First-principles data

## NiAs-type NiBi (P6_3/mmc, No. 194)
r²SCAN results
imaginary part of the interband dielectric function at 0.5 eV: 69
imaginary part of the interband dielectric function at 0.75 eV: 61
imaginary part of the interband dielectric function at 1 eV: 45
imaginary part of the interband dielectric function at 1.25 eV: 25
imaginary part of the interband dielectric function at 1.5 eV: 21
imaginary part of the interband dielectric function at 2 eV: 15